Simulation summary

Crystal & Space group & Case & Method & Remark & Result \\
\hline
Gd$_{2}$O$_{7}$Si$_{2}$ & P2$_{1}$/c & - & r2SCAN meta-GGA & - & E$_{f}$ -3.43 eV per atom \\
thulium silver molybdenum oxide (TmAgMo$_{2}$O$_{8}$) & P2/c & - & an optimally tuned hybrid (PBE-based) & 4f levels left out & excess of the minimum direct energy gap over E$_{g}$ as predicted by the optimally tuned hybrid 0.20 eV; tuned fraction of short-range exact exchange 39.3 %; second central moment of the Wannier function used in the tuning procedure 0.85 Å² \\
cobalt titanium oxide (CoTi$_{2}$O$_{5}$) & Cmcm & - & r2SCAN+U & - & atomic volume 11.5 A^3/atom \\
double perovskite Ba$_{2}$MnMoO$_{6}$ & Fm$\bar{3}$m & - & r2SCAN+U & - & surface oxygen vacancy formation energy 2.95 eV \\
CaGeO$_{5}$Ti & C2/c & - & HSE06 hybrid DFT & - & calculated energy band gap 4.47 eV \\
lithium titanium vanadium oxide (Li$_{3}$TiV$_{2}$O$_{6}$) & C2/m & - & r2SCAN meta-GGA & - & E$_{f}$ -2.67 eV per atom \\
β-PbO & Pbcm & (100) surface & band alignment in G0W0 (on r2SCAN's bands) & - & quasiparticle ionisation energy (IE) from G_0W_0 5.84 eV; electron affinity χ of the lowest-energy surface from G_0W_0 2.77 eV \\
intermetallic FeCo$_{6}$ & R$\bar{3}$ & - & r2SCAN meta-GGA & - & E$_{f}$ 0.00 eV per atom \\
Ag$_{2}$GeHgSe$_{2}$Te$_{2}$ (001) surface & C2 & - & r2SCAN meta-GGA & on (001), next to Hg and Te & DFT-r2SCAN reaction barrier for H$_{2}$ dissociation starting from the free molecule and clean surface 0.534 eV; E$_{TS}$(H$_{2}$ dissociation, r²SCAN) 0.53 eV \\
Zr4AlGe7 & I-4m2 & - & r2SCAN meta-GGA & - & E$_{f}$ -0.64 eV per atom \\
Mg2Ga2SeS4 & P-3m1 & Al on Mg's site & a hydrogen-like model (on r2SCAN+rVV10's band mass) & a hydrogen-like estimate & HSE06 energy separation between the deepest defect level and the nearest band edge 0.03 eV; E$_{C}$ − E$_{D}$ for Al (HSE06) 0.03 eV \\
strontium iridium silicide (Sr$_{2}$IrSi) & Pnma & - & r2SCAN meta-GGA & - & atomic volume 27.8 A^3/atom \\